DFT results

DFT (PBEsol) gives tetragonal W8Hg intermetallic (I4/mmm, no. 139) a bulk modulus of 279 GPa.